Computed values

At the transition-state theory on optB88-vdW//r2SCAN+rVV10 level, the reaction RuCpEt(CO)2 → Ru(C5H5)Et(CO)* + CO (RuCpEt(CO)2 = dicarbonyl(cyclopentadienyl)(ethyl)ruthenium) at a full inhibitor layer of (dimethylamino)trimethylsilane (bound by SiMe3(NMe2) + H* → SiC3H9* + C2H7N; 0.7 per nm²) on methylated amorphous SiO2 (a model of SiOCH), with 2.8 Si-CH3 and 1.4 OH per nm² (1.45 nm² cell, gas at 10 Pa) (remark: not checked against measurements; an unconfirmed saddle; one patch of a glass that a learned potential made; the slab may have a lower form; with estimated vibrations) shows a log10 of the rate constant from the adsorbed state in s⁻¹ at 250 °C of -9.0.

At the transition-state theory on HSE06-D3(BJ)//r2SCAN+rVV10 level, the reaction N-[C6H12BO2]* + MoCl5 → N-MoCl4* + [C6H12BO2]Cl at a full inhibitor layer of pinacolborane (bound by HBpin + H* → BC6H12O2* + H2; 1.7 per nm²), less one molecule per cell, on a-Si3N4 slab terminated by NH2 (4.3 nm⁻²) and NH (4.3 nm⁻²) (at a gas pressure of 10 Pa, in a 1.16 nm² simulation cell) (remark: not checked against measurements; its edge-sharing tetrahedra may be unusually reactive; one patch of a glass that a learned potential made; the slab has a lower form; with estimated vibrations) shows a log10 of the rate constant from the adsorbed state in s⁻¹ at 400 °C of -11.8.